Within HSE, PbGe3Se4 (Pm) is found to have a calculated band gap of 1.14 eV.
Within r²SCAN, La2MgO4 (I4/mmm) is found to have a calculated band gap of 2.87 eV.